DFT results

| Compound | Space group | Theory | Average bond length from Ni to its 4 closest atoms [Å] |
|---|---|---|---|
| Lu2MnNi3Ge4 | C222 | PBEsol | 2.320 |
| orthorhombic Na2NiPd2Se4 | Fmmm | r2SCAN | 2.316 |